Calculated properties

interstitial H in amorphous Ga2O3, 180-atom sample no. 7 by r2SCAN + transition-state theory (remark: a learned potential made the glass; the activation energy is too high, to judge by measurements) -> log10 of the frequency factor D_0 for diffusion in cm²/s, charge +1, 100–400 °C -2.0